Calculated properties

Within HSE, ordered Cd0.5Hg0.5S [P-4m2] (remark: doubtful: it includes the strain energy of another functional's geometry) is found to have an E_mix (ref. HgS and CdS, both F-43m) of 0.573 meV per atom.

ordered Cd0.25Hg0.75S [P-43m] was studied in DFT-LDA, where its E_mix (ref. HgS and CdS, both F-43m) equals 2.770 meV per atom.